Calculated properties

Q: What does PBE-D4 give for Cu at the Al site of silica chabazite containing 2 Ge?
A: The E_bind(CO) is 144 kJ mol⁻¹, the E_bind(N2) is 65.5 kJ mol⁻¹, the E_bind(CO2) is 40.5 kJ mol⁻¹ and the largest free sphere diameter is 3.1 Å.